First-principles data

According to LDA on r2SCAN+rVV10 geometries, a (001)-oriented SrRuO₃/P4mm-PbTiO₃/SrRuO₃ heterostructure with RuO₂-terminated electrodes under short-circuit boundary conditions (17 cation planes thick, ending in PbO, cubic perovskite SrRuO3 strained to fit the film, abrupt single-domain model, with Sr in place of all the outermost cations at its top interface, polarized away from the top interface) (remark: not checked against measurements; sensitive to spin; a band edge is near the Fermi level in r2SCAN+rVV10, so carriers may spill into the film; a band edge is near the Fermi level in r2SCAN+rVV10, so carriers may spill into the film in the reference capacitor) has a Δ(E_CBM − E_F) at the top interface relative to the stoichiometric termination of 0.27 eV.
According to ωB97X-D3(BJ), gaseous GeCl3(NEt2) (name: trichloro(diethylamino)germane) has a zero-point vibrational energy (ZPVE) of 3.951 eV.
At the r2SCAN-D4//ωB97X-D3(BJ) level, the gas-phase dissociative ionization e⁻ + Ru(allyl)Br(CO) → Ru(allyl)Br⁺ + CO + 2 e⁻ (remark: not checked against measurements; a ground state's spin is unsure) shows a 0 K thermochemical limit for the reaction of 10.06 eV.
According to r²SCAN, a near-interface trivalent carbon defect (C in place of a top-layer Si, bound to three C) in model 4 of the polar-face SiO₂/4H-SiC stack (0.9 Å into the 4H-SiC from interface 1, the Si face, (0001), of 4H-SiC against SiO2, total charge 0, reaction: C• + H2 → C-H + H) (remark: one path at one site in one model; only H's modes are counted; the same calculation in HSE06 missed its lab check) has a forward-barrier shift from zero-point motion with hydrogen of -0.097 eV, a zero-point energy correction to the forward activation energy, with deuterium of -0.068 eV, a ΔZPE of the reverse barrier with hydrogen of -0.105 eV, a ΔZPE‡_rev (D) of -0.074 eV, a zero-point energy contribution to ΔE of reaction, with hydrogen of 0.008 eV and a difference in zero-point energy between products and reactants, with deuterium of 0.006 eV.
According to ωB97M-V//ωB97X-D3(BJ), gaseous WOS2 (name: oxodisulfidotungsten) has a W 5d character of the excess-electron orbital in the relaxed anion of 69 %, a W 6s character of the excess-electron orbital in the relaxed anion of 24 % and a r_rms (added-electron orbital, anion at its optimized geometry) of 1.4 Å.
At the DFT-LDA level, wurtzite-structure GaN with 8.33% of its cation sites occupied by La ((0001)-oriented film at +2% biaxial strain, single Ga₄₄La₄N₄₈ special quasirandom structure) (remark: not checked against measurements) shows a thickness-mode electromechanical coupling coefficient kt² of 4.1 %.
At the scalar-relativistic ωB97M-V level, the isolated neutral Re–Hg diatomic system (collision treated classically, repulsive wall only, lowest state found, as a function of relative translational energy) (remark: not checked against measurements) shows a cross section for momentum transfer at an energy of 100 eV of 5.81 Å², a cross section for momentum transfer at an energy of 300 eV of 3.80 Å², a cross section for momentum transfer at an energy of 1000 eV of 2.27 Å² and a cross section for momentum transfer at an energy of 3000 eV of 1.33 Å².
At the r2SCAN-D4//ωB97X-D3(BJ) level, the gas-phase dissociation GeCl3(acac) → GeCl3 + acac (acac: acetylacetonato) (remark: not checked against measurements) shows a 0 K bond dissociation energy of 2.85 eV.
At the PBE0-D3(BJ) level, the gas-phase reaction SiCl3N(C(CH3)(NCH3))(CH3) → SiCl3NC(CH3)(NCH3) + CH3 (remark: not checked against measurements) shows a ΔH_r(T = 298 K) of 355.1 kJ mol⁻¹ and a ΔS_reaction (T = 298 K, P = 1 bar) of 185 J/(mol K).
According to PBEsol on r2SCAN geometries, Tl dissolved interstitially in a-SiCN:H with 39% H (charge +1, Fermi level at the gap centre, ⟨lowest-energy site⟩ averaged over the simulation cells) (remark: not checked against measurements; the glass is a bond-switching model; the glass settled further in some cells) has an E_sol vs. bulk Tl of 1.13 eV and a solution energy relative to a free Tl atom of -1.26 eV.
At the r2SCAN + Landauer transport level, hcp Ru(0001) / 3.5 F atoms nm⁻² / hcp Ru(0001) (layers listed bottom to top, close-packed directions aligned) (remark: this method missed its lab check on sharp joins of pure metals; an idealized interface) shows a Sharvin-corrected specific resistance of 0.219 fΩ m², a R̄ of 27.1 % and an areal Landauer conductance of 1.237 ×10¹⁵ S/m².
According to ωB97M-V/SMD//B3LYP-D4, the intermediate in the aqueous cleavage of the Y-O bond of YCl2(H2O)-OY(OH)2(H2O) (a cluster model of Y2O3) by HF with H3O⁺ (3 further explicit waters, etchant at 1 mol/L, its parts already together, a path on which the metal first binds the new group; at this point: with the bond whole and a new group other than water on the metal) has a Wiberg bond index of the Y–O bond to the leaving group of 0.45, a q_IAO(central Y) of 1.24 e, a leaving-oxygen IAO charge of -0.81 e and a Wiberg bond index (WBI) for the new Y-F bond of 0.53.